rev-vdW-DF2 run on the reaction MoCp(CO)2* → Mo(CO)2* + (Cp)* on Mo(111) (remark: DFT didn't follow the whole path) finished: stretched Mo-C bond length in the TS geometry (bond breaking) = 2.29 Å, magnitude of the imaginary vibrational wavenumber at the saddle point, slab kept rigid = 46 cm^-1, total net Bader charge of the adsorbed species in the TS geometry = -2.04 e, ΔE_ZPE‡ for the forward reaction = 0.06 eV
rev-vdW-DF2 run on the reaction MoCp(NH)* + H* → Mo(NH)* + CpH* on Mo/N-terminated β-Mo2N(001) (remark: the saddle is only one stage's, and another may be higher; the barrier may be too low, as DFT didn't follow the whole path; DFT didn't follow the whole path; the saddle is mainly another motion than the bond's breaking) finished: stretched Mo-C bond length in the TS geometry (bond breaking) = 3.22 Å, transition-state C–H distance for the bond being formed = 1.15 Å, magnitude of the imaginary vibrational wavenumber at the saddle point, slab kept rigid = 41 cm^-1, total net Bader charge of the adsorbed species in the TS geometry = -0.66 e, ΔE_ZPE‡ for the forward reaction = 0.03 eV
rev-vdW-DF2 run on decomposition of surface-bound Mo(CO)₆ to surface-bound Mo(CO)₅ and CO on silicon-terminated Mo₃Si(110) finished: stretched Mo-C bond length in the TS geometry (bond breaking) = 2.46 Å, magnitude of the imaginary vibrational wavenumber at the saddle point, slab kept rigid = 169 cm^-1, total net Bader charge of the adsorbed species in the TS geometry = -0.79 e, ΔE_ZPE‡ for the forward reaction = -0.08 eV